{"compound": "Cu2In3Al", "space_group": "P-4m2, No. 115", "method": "DFT (r2SCAN)", "V/N [A^3/atom]": 19.5}
{"compound": "YAuO2", "space_group": "R-3m, No. 166", "system": "(01-12) slab", "method": "DFT (r2SCAN)", "ionisation energy [eV]": 5.31}
{"compound": "Tl2CoMnO6", "space_group": "R3", "method": "r2SCAN+U, without spin-orbit coupling, over all directions", "electron effective mass m* [m_e]": 0.34}
{"compound": "Cs2Li2HfO4", "space_group": "C2/m", "system": "temperature: 300", "method": "Boltzmann equation in r2SCAN", "Tr(κ_L)/3 (r2SCAN, T = 300 K) [W/m·K]": 0.76, "300 K lattice thermal conductivity (LTC) in the lowest-κ direction from r2SCAN Boltzmann transport calculations [W/m·K]": 0.69, "κ_ph anisotropy ratio (max/min, 300 K, r2SCAN-BTE)": 1.25, "mean relative phonon linewidth at 300 K (BTE, r2SCAN) [%]": 6.30, "coherence fraction κ_C/(κ_P + κ_C) at 300 K from r2SCAN BTE calculations [%]": 39.00}
{"compound": "Ba8Bi6O21", "space_group": "P-1, No. 2", "method": "DFT (r2SCAN)", "V/N [A^3/atom]": 16.9}
{"compound": "Lu2Sn2O7", "space_group": "Fd-3m", "method": "DFT (r2SCAN)", "V/N [A^3/atom]": 12.4}
{"compound": "Rh4BeSi2", "space_group": "Pnma", "method": "DFT (r2SCAN)", "V/N [A^3/atom]": 12.8}
{"compound": "AgCd3", "space_group": "P63/mmc", "method": "DFT (r2SCAN)", "current spin polarization (I_maj − I_min)/(I_maj + I_min) [%]": 0.00, "smallest unscreened plasma frequency for any polarisation direction [eV]": 7.87, "largest principal plasma frequency [eV]": 7.98, "ρλ [10⁻¹⁶ Ω m²]": 11.4, "product of bulk resistivity and mean free path along the most favourable axis [10⁻¹⁶ Ω m²]": 11.3, "ρλ along the worst axis [10⁻¹⁶ Ω m²]": 11.5}
{"compound": "NiGeO3", "space_group": "R-3, No. 148", "system": "temperature: 300", "method": "Boltzmann equation in r2SCAN", "mean relative phonon linewidth at 300 K (BTE, r2SCAN) [%]": 1.27, "coherence fraction κ_C/(κ_P + κ_C) at 300 K from r2SCAN BTE calculations [%]": 1.72}
{"compound": "CdPt3O7", "space_group": "R-3, No. 148", "method": "DFT (r2SCAN)", "net magnetization [μB/atom]": 0.00}
{"compound": "BeZnSnGeAs4", "space_group": "I-4", "method": "DFT (r2SCAN)", "crystallographic density D_x [g/cc]": 5.24, "formation energy ΔE_cp relative to the most competing phases [meV per atom]": 12, "cohesive energy E_c [eV atom⁻¹]": 3.21}
{"compound": "AgCuMgGeTe4", "space_group": "I-4, No. 82", "method": "r2SCAN+rVV10", "V/N [A^3/atom]": 29.6}